polar Pca2₁ HfO2 containing Ba on 6.25% of cation sites together with compensating O-site vacancies on 3.12% of O sites, Hf30Ba2O62 SQS supercell, one configuration, matched to the polar phase's (111) plane at -2% biaxial strain, own lowest-energy orientation by r2SCAN+rVV10 → effective CN of Ba 6.7, average bond length lav of Ba 2.583 Å, effective CN of Hf 6.5, average bond length lav of Hf 2.111 Å, effective CN of O 3.2, average bond length lav of O 2.112 Å